| Compound | System | Functional | Remark | Result |
|---|---|---|---|---|
| CHCHC adsorbed on the Rh(211) surface | - | RPBE//rev-vdW-DF2 | the same calculation in rev-vdW-DF2 missed its lab check | formation energy (against CH4(g) and H2(g)) 3.52 eV |
| CCHC adsorbed on CN-precovered Ru(0001) with 3.9 CN per nm² | cell cross-section 1.02 nm^2 | rev-vdW-DF2 | this method missed its lab check on clean surfaces; the layer rearranges into a higher form than its reference, and a lower one may exist | formation energy (against CH4(g) and H2(g)) 3.76 eV; change in adsorption energy from the clean surface (positive if weaker) 0.49 eV |
| cyclo[CCCH2CH2CCCH2CH2] adsorbed on Ir(211) | - | rev-vdW-DF2 | this method missed its lab check | formation energy (against CH4(g) and H2(g)) 6.42 eV |
| BH on F-precovered Mo(110) (10.7 F/nm²) | cell cross-section 1.12 nm^2 | rev-vdW-DF2 | this method missed its lab check on clean surfaces; the layer rearranges into a higher form than its reference, and a lower one may exist; the layer has a lower arrangement that the search missed | formation energy (against BH3(g) and H2(g)) -1.44 eV; change in adsorption energy from the clean surface (positive if weaker) 0.21 eV |
| Cl on O's site in amorphous InGaZnO4 of low density (4.75 g/cm³) | at an O site originally bonded to Zn at 1.95 Å, Zn at 2.00 Å, Zn at 2.05 Å, In at 2.06 Å, Fermi level at the conduction band minimum, against ½Cl2 and ½O2 | r2SCAN | a learned potential made the glass; not checked against measurements; one site in one model; includes a lasting rearrangement of the glass | formation energy (charge +1) 1.07 eV |